{"compound": "KInCl3", "space_group": "R3, #146", "method": "WC", "harmonic average of the effective mass of holes over crystal directions [m_0]": 1.305}
{"compound": "Al3NPAs", "space_group": "Imm2, #44", "method": "PBEsol", "remark": "doubtful", "harmonic average of the effective mass of holes over crystal directions [m_0]": 0.316}
{"compound": "GaBNAs", "space_group": "P-6m2, #187", "method": "GLLB-SC", "harmonic average of the effective mass of holes over crystal directions [m_0]": 0.188}
{"compound": "Ca6SeTeS4", "space_group": "C2, #5", "method": "r2SCAN+D3(BJ)-ATM", "harmonic average of the effective mass of holes over crystal directions [m_0]": 0.505, "enthalpy of mixing ΔH_mix from the C2/m end members Ca6SeTe5 and Ca6SeS5 [meV/atom]": 33.25}
{"compound": "Mg2AgGaTe4", "space_group": "I-42m, #121", "method": "r2SCAN+SOC", "harmonic average of the effective mass of holes over crystal directions [m_0]": 0.312}
{"compound": "InGa3SbAs3", "space_group": "Pm, #6", "method": "HSE06", "harmonic average of the effective mass of holes over crystal directions [m_0]": 0.088, "enthalpy of mixing ΔH_mix from the Pmm2 end members InGa3As4 and InGa3Sb4 [meV/atom]": 20.87}
{"compound": "AgMg2GaSe4", "space_group": "I-42m", "method": "TASK", "remark": "doubtful", "harmonic average of the effective mass of holes over crystal directions [m_0]": 0.921}
{"compound": "Zn2OS", "space_group": "Pmmn", "method": "PBEsol", "harmonic average of the effective mass of holes over crystal directions [m_0]": 0.560, "Γ-point frequency of the computational cell's topmost phonon branch [cm⁻¹]": 512.8}